crystal, system, theory, remark, ⁶⁹Ga quadrupolar coupling constant CQ [MHz], net spin within the atom's Voronoi cell [electrons]
alpha-gallium mononitride, "(P_{N} + F_{i}) complex, charge 0, spin 1/2, about Cs symmetry, nucleus: Ga with 3 N at 1.91 to 1.93 Å and 1 P at 2.27 Å, 2.27 Å from the atom with the most spin", r2SCAN on HSE06 geometries, this charge is never the stable one, 32.6, 0.113